Simulation summary

1. cassiterite (SnO2), S dopant on an O site (S_O), charge +1, spin 1/2, about C2v symmetry, nucleus: Sn with 6 O at 2.04 to 2.08 Å, 4.85 Å from the atom with the most spin, mean of 4 alike: DD-PBE0 on HSE06 geometries (remark: this charge is never the stable one; the isotropic part lacks core polarization) isotropic ¹¹⁹Sn hyperfine coupling constant A_iso 11.8 MHz, anisotropic ¹¹⁹Sn hyperfine coupling constant b (A∥ = a + 2b) -1.39 MHz